Calculated properties

dried amorphous SiO2, with strained, exposed Si and 1.4 free OH per nm², reaction O-H* + InMe3 → O-InMe2* + CH4 (first ligand exchange), lateral cell size 1.45 nm²
functional: HSE06-D3(BJ)//r²SCAN+rVV10 with a ωB97M-V cluster correction
remark: r2SCAN+rVV10 missed its lab check on barriers; one patch of a glass that a learned potential made
ΔE_TS (vs. separated reactants): -0.28 eV
activation barrier for the reverse reaction, starting from the adsorbed products: 1.59 eV

hydrogenated a-SiCN containing 21 atom % H (Si46N32C26H28 supercell), reaction Si-H + HBr → Si-Br + H2 of one molecule with one Si-H bond, one typical bond, r(Si–H) = 1.49 Å, CN(attacked Si) = 1 H + 1 N + 2 C, CN(leaving H) = 1 Si
functional: r²SCAN on r²SCAN+rVV10 geometries
remark: barely checked against measurements; the glass is a bond-switching model; this glass's gap and easiest reactions may be those of defects; probably about 0.2 eV too low, to judge by coupled cluster on molecules
energy of the activated complex relative to the free gas and the bare glass: 2.10 eV
barrier to reaction from the molecule's energetically most favourable state beside the bond: 0.38 eV